DFT results

- BaSnTeO6 in No. 188: SevenNet-l3i5 (machine-learned potential) cell volume per atom 16.6 A^3/atom
- InSb2O4Br in No. 123: DFT-r2SCAN effective mass of electrons 0.26 m0